DFT results

| Compound | Space group | System | Theory | Average volume per atom [A^3/atom] |
|---|---|---|---|---|
| Au2Si3Bi | Cmcm, No. 63 | NSP calculation | r²SCAN | 22.2 |
| SrScO | P2/c | - | r²SCAN | 26.8 |
| In4As2S3 | P1, No. 1 | - | r2SCAN+rVV10 | 26.8 |
| Cs3CdVSe5 | C2/m, No. 12 | - | r²SCAN | 40.0 |
| BaCu4O5 | C2/m, No. 12 | - | r²SCAN | 14.2 |
| SiNBr | P21/c | - | rev-vdW-DF2 | 20.5 |
| Sn3VO5 | P2_1/c, No. 14 | - | r2SCAN+U+rVV10 | 14.4 |
| ZrSnSe3 | Pnma, No. 62 | - | r²SCAN | 28.4 |